tetragonal LaOCl (P4/nmm) (+1.5% biaxial strain in the (100) plane) was studied in LAK, where its strain energy per atom equals 3.238 meV atom⁻¹ and its mean in-plane stress (negative in compression) equals 1.805 GPa.

Ga3Al3Sb3Bi2As (Cm) (at 4.5 GPa) was studied in HSE06, where its calculated band gap equals 1.08 eV.

Within PBEsol, AlB2-type B2Nb (P6/mmm) is found to have an electronic density of states near the Fermi level (within about 0.2 eV) of 0.332 states/eV per atom and an average Fermi velocity of 8.304 10⁵ m/s.

Within Vashishta (force field), O2Si (P4_12_12) (at 5 GPa) is found to have a H − H(P6222) of -25.75 meV atom⁻¹.

CSi (P-6m2) was studied in rev-vdW-DF2, where its calculated band gap equals 1.60 eV. In experiments on CSi (4H, P63mc), the band gap is 3.25 eV (298 K).

HgMgTe2 (R3m) was studied in LDA, where its average volume per atom equals 33.0 Å^3/atom.

CNa2SeZn2 (P4mm) (+1.2% uniaxial strain parallel to [001]) was studied in vdW-DF-cx, where its direction-averaged hole mass mh (harmonic mean) equals 0.702 m₀.

Within PBE, Ag3Ni3Sn2 (Pm) ((001) plane strained biaxially by +3.6%) is found to have a lattice constant a of 5.561 Å, a b-axis length of 4.555 Å, a c-axis length of 5.347 Å, a mass per unit volume of 9.059 g cm⁻³, an average nearest-neighbor distance of 2.639 Å and a smallest first-neighbour distance of nickel of 2.570 Å.

Within PBE, a two-dimensional structure of MoO3 (-0.8% in-plane biaxial strain) is found to have an electron affinity (EA) of 6.66 eV.

Within MACE-MPA-0 (machine-learned potential), Ba2ZrTiO6 (P4/mmm) (+1.5% uniaxial strain along [110], other dimensions held) is found to have a strain energy per atom of 2.715 meV atom⁻¹ and a uniaxial stress σ (positive in tension) of 4.004 GPa.

Li3O4Ta (Pmn2_1) (+0.5% uniaxial strain parallel to [001]) was studied in r2SCAN, where its maximum first-shell Li–neighbour separation r_max equals 2.055 Å.

CuAu-I-type AsGa2Sb was studied in PBEsol, where its mass per unit volume equals 5.451 g cm⁻³, its average nearest-neighbor distance equals 2.524 Å, its lattice constant a equals 4.167 Å, its c-axis length equals 5.896 Å and its mean bond length between the Sb site and its 4 nearest neighbours equals 2.613 Å.

Zn4SbB3O10 (Cm) was studied in PBE, where its enthalpy of formation equals -1.75 eV per atom.

CInZr2 MAX phase (P6_3/mmc) ((0001) plane strained biaxially by +1%) was studied in PBEsol (remark: doubtful: the average over energy may be far from the value at the Fermi level itself, and can even change the other way), where its electronic density of states near the Fermi level (within about 0.2 eV) equals 0.289 states/eV per atom.

Within revPBE, NiPtSi2Zr (I-4m2) is found to have an electronic density of states near the Fermi level (within about 0.2 eV) of 0.683 states/eV per atom.

Within GW (G0W0 from PBE), Cu2GaO4Sc (P-3m1) ((0001) plane strained biaxially by +3%) is found to have a calculated min. direct gap of 2.225 eV.